formula & space group & method & result & measured \\
\hline
LiPd₇ & Fm3̄m, no. 225 & PBE & formation energy -0.17 eV atom⁻¹ & - \\
K₃CrSe₄ & Fmm2, no. 42 & r2SCAN & density 3.25 g/cc; energy above the convex hull of competing phases 110 meV/atom; energy of cohesion 3.03 eV atom⁻¹; DOS at the Fermi level 0.61 per eV per atom & - \\
ZnAs2 & I4122 & r²SCAN+rVV10 & density 5.65 g/cc; energy above the convex hull of competing phases 66 meV/atom; energy of cohesion 2.74 eV atom⁻¹ & ZnAs2 (P21/c): density 5.08 g/cm³ \\
Na₅NiS₄ & I4̄2m, no. 121 & r²SCAN+rVV10 & density 2.23 g/cc; energy above the convex hull of competing phases 255 meV/atom; energy of cohesion 3.11 eV atom⁻¹ & - \\
Ca₃FeO₅ & Immm, no. 71 & r²SCAN+U & atomic volume 12.5 Å3/atom & - \\
Rb₂InBr₅ & I4mm, no. 107 & HSEsol & atomic volume 38.5 Å3/atom & - \\
SbCN₃ & R3̄c, no. 167 & PBE0 & computed band gap 2.89 eV & - \\
YPb & I4₁/amd, no. 141 & r2SCAN & density 8.46 g/cc; energy above the convex hull of competing phases 34 meV/atom; energy of cohesion 4.13 eV atom⁻¹; DOS at the Fermi level 0.77 per eV per atom & - \\